Simulation summary

Ti8In(0 0 1) slab in I4/mmm, film 3.9 angstroms in thickness
functional: vdW-DF-C09
remark: doubtful: it includes the strain energy of another functional's geometry
surface energy γ: 2.0 J/m^2

CoGe(0 0 1) slab in Pnma, film 12.1 angstroms in thickness
functional: DFT (PBEsol)
surface energy γ: 2.1 J/m^2

BaCuGa2(0 0 1) slab in Cmcm, film 3.5 angstroms in thickness
functional: DFT (PBEsol)
surface energy γ: 1.0 J/m^2

Ta4C2SbAs(11-20) slab in P-6m2, film 6.6 angstroms in thickness
functional: DFT (PBEsol)
surface energy γ: 2.4 J/m^2